Simulation summary

Formula	Symmetry	Method	Imaginary part of the interband dielectric function at 0.5 eV	Imaginary part of the interband dielectric function at 0.75 eV	Imaginary part of the interband dielectric function at 1 eV	Imaginary part of the interband dielectric function at 1.25 eV	Imaginary part of the interband dielectric function at 1.5 eV	Imaginary part of the interband dielectric function at 2 eV
AgBaF$_{4}$	Cmcm, no. 63	r²SCAN	2.1	14	4.9	5.8	11	0.36
CMg$_{2}$Sc$_{6}$	Fm-3m, no. 225	r²SCAN	49	35	41	29	19	12